First-principles data

[r2SCAN+rVV10] AgCd₂AlS₄ in I-42m, no. 121, (102) facet: γ_surf = 0.66 J/m²
[HSEsol] ordered Cs₁.₇₅Rb₀.₂₅HgGeTe₄ in F222, no. 22: mean atomic volume = 37.0 Å³/atom
[r2SCAN+rVV10] BiGa₃Se₂ in I4/mmm, no. 139: mean atomic volume = 22.4 Å³/atom
[r2SCAN+rVV10] ordered Hg₀.₄Cd₀.₆Se₀.₂S₀.₈ in I-4m2, no. 119: ρ = 6.06 g/cm3, formation energy with respect to competing phases = 20 meV/atom, energy of cohesion = 2.60 eV/atom
[HSE06] La₃GaSe₆ in Cmc2₁, no. 36: calculated minimum direct energy gap = 2.53 eV
[r2SCAN] Y3Pt4Ge6 in P21/m: magnetization M = 0.00 μ_B/atom
[r2SCAN] Co2Ge3Se3 in R-3: bulk modulus B_0 = 106 GPa
[r2SCAN+rVV10] CoSb₃ skutterudite, (100) facet: depth of the conduction band minimum below the vacuum level in semilocal DFT = 4.28 eV, ionization potential (semilocal DFT) = 4.77 eV
[r2SCAN+rVV10] IrBe4Al in F-43m: bulk modulus B_0 = 194 GPa
[PBEsol] MnGa₂ in P4/mmm, no. 123: mean atomic volume = 15.3 Å³/atom
[r2SCAN] HfTa₂N in P4/nmm, no. 129, dilute Cd impurity: solution enthalpy ΔH_sol of cadmium = 1.16 eV, E_sol(Cd) at the solubility limit = 1.16 eV, Cd-induced volume change per dopant atom = 0.2 Å3
[r2SCAN+rVV10] SrBeSbH in P3m1, no. 156, (01-11) facet (remark: may be polar): γ_surf = 0.84 J/m²